Simulation summary

## Fr4Na4Te3Se in I4mm, tetragonal
PBEsol results
bulk modulus: 17 GPa

## Ag2HgGeTe4 in I-4, tetragonal
MACE-MPA-0 (machine-learned potential) results
shear modulus (Hill average): 11.13 GPa
Young's modulus (Hill average): 30.01 GPa
elastic constant C11: 43.74 GPa
elastic constant C12: 28.49 GPa
elastic constant C13: 28.78 GPa
elastic constant C33: 38.70 GPa